WCo6 (I4/mmm) was studied in PBEsol, where its ΔHf equals 0.1 eV/atom.
Ti₃Pd₁₃ (P6̄m2, hexagonal) was studied in SOGGA (remark: doubtful: it includes the strain energy of another functional's geometry), where its ΔHf equals -0.5 eV/atom.
Hf₂N (P4₂/mnm, tetragonal) was studied in RPA@r²SCAN, where its ΔHf equals -1.2 eV/atom.
Sr₂Co₂In (Immm, orthorhombic) (ferromagnetic configuration) was studied in r²SCAN+rVV10, where its ΔHf equals 0.1 eV/atom.
SnSbTe₃ (R3̄, rhombohedral) was studied in rev-vdW-DF2, where its ΔHf equals -0.1 eV/atom.
Within r2SCAN, CoCuAl (I4mm, tetragonal) is found to have a ΔHf of -0.2 eV/atom.
Ga4P3F3 (Cm) was studied in SevenNet-0 (machine-learned potential), where its ΔHf equals -1.1 eV/atom.
Within PBEsol, K₂MnF₄ (Fmmm, orthorhombic) is found to have a ΔHf of -2.5 eV/atom.